Crystal & Symmetry & System & Method & Remark & Result \\
\hline
LaW₂Si₂C & P4/mmm & aluminum dopant on a silicon site (AlSi), sublattice concentration 1/8 & MS2 & - & density of states within about 0.4 eV of the Fermi level 0.442 states/eV per atom \\
MnAl (manganese aluminum) & Pm-3m & silver dopant on an aluminum site (AgAl), sublattice concentration 1/16 & GGA-PBEsol & - & density of states within about 0.4 eV of the Fermi level 0.949 states/eV per atom; spin polarisation near the Fermi level -67.94 %; net spin moment of the cell 31.42 μB; largest spin moment on one atom 2.057 μB \\
iridium platinum palladium silicide (IrPt₁₁Pd₈Si₁₀) & C2 & - & GGA-PBEsol & - & density of states within about 0.4 eV of the Fermi level 0.371 states/eV per atom \\
intermetallic AgIn₆Au₅Sn₃ & P1 & neutral vacancy on the tin sublattice (VSn) (site 2 of 3), 30-atom simulation cell & optB88-vdW & - & density of states within about 0.4 eV of the Fermi level 0.370 states/eV per atom \\
Cu₃AsS₄ & P-43m & scandium dopant on a copper site (ScCu), sublattice concentration 1/12 & GGA-PBEsol & - & density of states within about 0.4 eV of the Fermi level 0.378 states/eV per atom \\
intermetallic NbRh₂Zn & I4/mmm & neutral vacancy on the rhodium sublattice (VRh), 32-atom simulation cell & HSE & - & density of states within about 0.4 eV of the Fermi level 0.353 states/eV per atom \\
ruthenium iron iridium silicide (RuFeIrSi) & F-43m & - & LDA & - & density of states within about 0.4 eV of the Fermi level 0.846 states/eV per atom; spin polarisation near the Fermi level -37.29 %; largest spin moment on one atom 2.832 μB \\
rock salt scandium monoselenide & Fm-3m & lanthanum dopant on a scandium site (LaSc), sublattice concentration 1/16 & GGA-PBEsol & - & density of states within about 0.4 eV of the Fermi level 0.626 states/eV per atom \\
intermetallic Sc₃Ru₂Ir & P4/mmm & neutral vacancy on the ruthenium sublattice (VRu), 24-atom simulation cell & GGA-PBEsol & - & density of states within about 0.4 eV of the Fermi level 0.581 states/eV per atom \\
intermetallic Hf₂Zn₃In & Fmmm & neutral hafnium-on-indium antisite (HfIn), 36-atom simulation cell & HSE & - & density of states within about 0.4 eV of the Fermi level 0.387 states/eV per atom \\
intermetallic W₂IrRh & I4/mmm & neutral vacancy on the iridium sublattice (VIr), 32-atom simulation cell & r2SCAN+D3(BJ)+SOC & - & density of states within about 0.4 eV of the Fermi level 0.552 states/eV per atom \\
CoPt₃Ni₂Al₅Cd & P1 & well-separated dopants & TASK & not the ground state & density of states within about 0.4 eV of the Fermi level 0.317 states/eV per atom; spin polarisation near the Fermi level -10.20 %; net spin moment of the cell 3.235 μB; largest spin moment on one atom 1.629 μB \\
Mn2FeCo5B4 & Cm & neutral Co vacancy (site 2 of 5), 36-atom cell & GGA-PBEsol & - & density of states within about 0.4 eV of the Fermi level 0.926 states/eV per atom; spin polarisation near the Fermi level -13.26 %; net spin moment of the cell 27.32 μB; largest spin moment on one atom 2.046 μB \\
intermetallic Ru₂NiCuAl₂ & P4mm & neutral nickel-on-copper antisite (NiCu), 24-atom simulation cell & HISS & - & density of states within about 0.4 eV of the Fermi level 0.424 states/eV per atom \\
intermetallic Sc₄FeCu₃ & Pmmm & - & r²SCAN & - & density of states within about 0.4 eV of the Fermi level 0.664 states/eV per atom \\
Mg2La3Al7 & R-3m & - & r2SCAN+SOC & - & density of states within about 0.4 eV of the Fermi level 0.407 states/eV per atom \\
D022 vanadium trialuminide & - & silicon dopant on a vanadium site (Si(V)), sublattice concentration 1/9 & HSE & - & density of states within about 0.4 eV of the Fermi level 0.299 states/eV per atom \\
MgScNi4 & F-43m & neutral Sc vacancy, 24-atom cell & GGA-PBEsol & - & density of states within about 0.4 eV of the Fermi level 0.931 states/eV per atom \\
Cu₂HgGeSe₃Te & Cm & silicon dopant on a germanium site (SiGe), sublattice concentration 1/4 & LDA & - & density of states within about 0.4 eV of the Fermi level 0.160 states/eV per atom \\
Sr2Au3Zn4Sn & P-4m2 & - & r2SCAN+D3(BJ)-ATM & - & density of states within about 0.4 eV of the Fermi level 0.407 states/eV per atom \\
zirconium niobium tantalum germanide (Zr₂Nb₃TaGe₄) & Pm & - & GGA-PBEsol & - & density of states within about 0.4 eV of the Fermi level 0.397 states/eV per atom; energy of mixing from Zr5TaGe4 and Nb5TaGe4 in the P4/m structure -7.952 meV/atom \\
intermetallic Nb₆AgHg₃ & Amm2 & - & r²SCAN & - & density of states within about 0.4 eV of the Fermi level 0.568 states/eV per atom; shear modulus (Hill average) 47.10 GPa; Young's modulus (Hill average) 126.3 GPa; energy of mixing from Nb3Ag2 and Nb3Hg2 in the I4/mmm structure -13.74 meV/atom; Poisson's ratio (Hill average) 0.341; longitudinal speed of sound in a polycrystal 4.177 km/s \\
ZrNbSb & Fmmm & - & GGA-PBEsol & - & density of states within about 0.4 eV of the Fermi level 0.556 states/eV per atom; shear modulus (Hill average) 42.28 GPa; Young's modulus (Hill average) 115.2 GPa; Poisson's ratio (Hill average) 0.362; longitudinal speed of sound in a polycrystal 4.875 km/s; transverse speed of sound in a polycrystal 2.267 km/s \\
intermetallic Mg₂Sc₃Ag₃ & P-1 & neutral silver-on-magnesium antisite (AgMg), 32-atom simulation cell & HSE & - & density of states within about 0.4 eV of the Fermi level 0.543 states/eV per atom \\